DFT results

monoclinic BaSeP2O8 in C2/m, monoclinic (-4.5% (001) biaxial strain) was studied in optB88-vdW, where its theoretical smallest direct gap equals 3.071 eV.